Computed values

YRuZn2 (space group I4/mmm) was studied in r2SCAN, where its ΔE_f equals -0.30 eV/atom. Within PET-OMAD-S (machine-learned potential), PtSnGe (space group F-43m, no. 216) is found to have an atomic volume of 20.3 Å³ per atom. Within PBEsol, Ca2Mg3La (space group P4/mmm) is found to have a density of states N(E) averaged over approximately E_F ± 0.2 eV of 1.014 states/eV per atom, a free-carrier plasma energy averaged over all directions of 3.007 eV, an in-plane Drude plasma frequency of 3.258 eV, a c-axis Drude plasma frequency of 2.429 eV, an orientationally averaged ρλ figure of merit of 18.33 10⁻¹⁶ Ω m² and a ρ_0λ within the basal plane of 15.74 10⁻¹⁶ Ω m². Within PBEsol, Cu3LaSi (space group P4mm, no. 99) is found to have a ρ_0λ within the basal plane of 14.36 10⁻¹⁶ Ω m², a bulk resistivity × MFP, c direction of 9.497 10⁻¹⁶ Ω m², a VRH Poisson's ratio of 0.329, a longitudinal sound velocity v_l (polycrystalline) of 4.762 km/s, a speed of sound (shear waves, polycrystal) of 2.403 km/s and a θ_D from elastic constants of 313.6 K.